| Crystal | Symmetry | Method | Remark | Result |
|---|---|---|---|---|
| NaLuS2(0001) (R-3m) covered by Au(111) (Fm-3m) | - | r²SCAN+rVV10 | this method failed a lab check: work of separation | ideal work of separation 0.513 J/m^2 |
| BaMg3Ge2 | C2/m | r2SCAN meta-GGA | - | first-step mass gain due to Al uptake 5.6 % |
| Mg2NF(001) (I4_1/amd) covered by TaN(100) (Fm-3m) | - | r²SCAN+rVV10 | - | shortest interatomic distance across the interface 2.13 Å; potential step due to the interface dipole 0.928 eV |
| Si2N2O(100) (Cmc2_1) covered by WC(11-20) (P-6m2) | - | r²SCAN+rVV10 | this method failed a lab check: work of separation | ideal work of separation 2.84 J/m^2 |
| IrP3(100) (Im-3) covered by BaZrN2(001) (P4/nmm) | - | r²SCAN+rVV10 with HSE06 band edges | - | valence band step from IrP3 to BaZrN2 -0.813 eV; conduction band step from IrP3 to BaZrN2 0.475 eV |
| Sb2Te(0001) (P-3m1)/Ba2ZnBi2(010) (Ibam) | - | r²SCAN+rVV10 with HSE06 band edges | this method failed a lab check: a barrier's change between two metals on one substrate | electron barrier height 0.408 eV; hole barrier height -0.376 eV |
| Sr3Ti2O7(001) (I4/mmm) covered by TaO2(110) (P4_2/mnm) | - | r²SCAN+rVV10 | this method failed a lab check: work of separation | ideal work of separation 1.24 J/m^2 |
| Ba2PdF6(100) (Cmce) covered by CuAl(001) (C2/m) | - | r²SCAN+rVV10 | this method failed a lab check: work of separation | ideal work of separation 1.39 J/m^2 |
| CaO(100) (Fm-3m) covered by AlP(100) (F-43m) | - | r²SCAN+rVV10 with HSE06 band edges | - | valence band step from CaO to AlP 2.16 eV; conduction band step from CaO to AlP -0.883 eV |
| CuI(110) (F-43m) covered by Nb3S4(10-10) (P6_3/m) | - | r²SCAN+rVV10 | - | shortest interatomic distance across the interface 2.32 Å; potential step due to the interface dipole -0.389 eV |
| AlSb(111)A (F-43m) covered by Li3As(0001) (P6_3/mmc), fit 2 | - | r²SCAN+rVV10 | - | ideal work of separation 1.33 J/m^2; shortest interatomic distance across the interface 2.48 Å; potential step due to the interface dipole -1.36 eV |
| Im-3m Na(110) on P6/mmm LaGa2(10-11) | - | r²SCAN+rVV10 | - | ideal work of separation 0.908 J/m^2; shortest interatomic distance across the interface 3.04 Å; contact potential -0.776 eV |
| VN(100) (Fm-3m)/YAlO3(100) (Pnma) | - | r²SCAN+rVV10 with HSE06 band edges | this method failed a lab check: a barrier's change between two metals on one substrate | electron barrier height 2.88 eV; hole barrier height 4.47 eV |
| CdS(110) (F-43m) covered by TiO2(110) (P4_2/mnm) | - | r²SCAN+rVV10 with HSE06 band edges | - | valence band step from CdS to TiO2 -1.98 eV; conduction band step from CdS to TiO2 -0.717 eV |
| NbIr3(100) (Pm-3m)/ZrSe2(0001) (P-3m1) | - | r²SCAN+rVV10 with HSE06 band edges | this method failed a lab check: a barrier's change between two metals on one substrate | electron barrier height 0.149 eV; hole barrier height 0.696 eV |
| LaOCl on antimonene | - | r²SCAN+rVV10 with HSE06 band edges | - | conduction band step from antimonene to LaOCl 1.22 eV |
| Au(111) (Fm-3m)/SrMg2As2(10-11) (P-3m1), fit 3 | - | r²SCAN+rVV10 with HSE06 band edges | this method failed a lab check: a barrier's change between two metals on one substrate | electron barrier height 0.953 eV; hole barrier height 0.906 eV |
| Ca4Sb2O(001) (I4/mmm) covered by Pt(111) (Fm-3m) | - | r²SCAN+rVV10 | - | shortest interatomic distance across the interface 2.68 Å; potential step due to the interface dipole 2.63 eV |
| CaO(100) (Fm-3m) covered by CaO2(001) (I4/mmm), fit 2 | - | r²SCAN+rVV10 | - | ideal work of separation 0.516 J/m^2; shortest interatomic distance across the interface 2.38 Å; potential step due to the interface dipole 0.557 eV |
| Ag(111) (Fm-3m)/Zr2N2S(0001) (P6_3/mmc) | - | r²SCAN+rVV10 with HSE06 band edges | this method failed a lab check: a barrier's change between two metals on one substrate | electron barrier height -0.0581 eV; hole barrier height 1.49 eV |
| C(111) (Fd-3m) covered by TiS2(0001) (P-3m1) | - | r²SCAN+rVV10 | - | shortest interatomic distance across the interface 1.88 Å |
| HfO2(101) (P4_2/nmc) covered by Ba2ZnAs2(010) (Ibam) | - | r²SCAN+rVV10 with HSE06 band edges | - | valence band step from HfO2 to Ba2ZnAs2 3.63 eV; conduction band step from HfO2 to Ba2ZnAs2 -1.56 eV |
| Ta2Se(001) (P4/nmm)/CdSe(110) (F-43m) | - | r²SCAN+rVV10 with HSE06 band edges | this method failed a lab check: a barrier's change between two metals on one substrate | electron barrier height -0.302 eV; hole barrier height 1.69 eV |
| brenkite (Ca2(CO3)F2) | - | HSE06 hybrid DFT | - | calculated energy band gap 7.45 eV |